Simulation summary

tetragonal Ba4Bi5Te3 in #123 was studied in r²SCAN, where its formation energy equals -1.1 eV/atom. monoclinic RbKSn4 in #8 (compare: mixture) was studied in LDA against the same mixture, where its ΔE_LDA vs. competing-phase mixture equals -1 meV per atom. Within HSE, KLiSiAs2 in I-4m2 is found to have a theoretical direct gap Eg^dir of 1.01 eV. tetragonal ThOTe in #129 was studied in rev-vdW-DF2, where its formation energy equals -2.7 eV/atom. Within r²SCAN+rVV10 with independent particles and HSE06's gap, orthorhombic KCuZrSe3 in #63 is found to have an independent-particle electronic dielectric constant of 8.60, a spread in the absorption edge across light polarizations of 0.79 eV, a theoretical maximum solar cell efficiency for a film 500 nm thick of 29.0 % and an absorption coefficient at 589 nm of 8.58 per μm. Within AMSET (r²SCAN's bands fitted to HSE06's, with spin-orbit coupling), orthorhombic Li6BeO4 in #63 (temperature: 300, bands: hse06, carriers: holes, doping: 19) is found to have an AMSET hole drift mobility at T = 300 K of 15 cm2/V·s, an AMSET hole mobility along the second-best axis at 300 K of 11 cm2/V·s, a ratio of POP to total scattering rate for holes in the pristine crystal at T = 300 K of 84 %, a Fröhlich scattering rate for holes in the pristine material at 300 K of 38.4 per ps, an AMSET carrier mobility at a p-type doping level of 10¹⁹ cm⁻³ and T = 300 K of 7 cm2/V·s and a σ (p = 10¹⁹ cm⁻³, 300 K, AMSET) of 11 S/cm. Within r²SCAN, PdCu3Zn4 in Im-3m is found to have a volumetric elastic modulus of 141 GPa, a shear modulus of elasticity of 36 GPa and an elastic modulus of 99 GPa. Within r²SCAN, hexagonal ZrNiAl in #189 is found to have a formation energy of -0.7 eV/atom.